Simulation summary

DFT (r2SCAN) gives the bcc W(110) / Mo-terminated A15 Mo3Al(001) junction (bottom-to-top order, commensurate at 14:4 surface unit cells, ≤2.6% strain, close-packed directions aligned) (remark: an idealized interface; the two crystals' first layers interlock) an interlayer spacing between the lower W and the upper Mo3Al of 0.43 Å.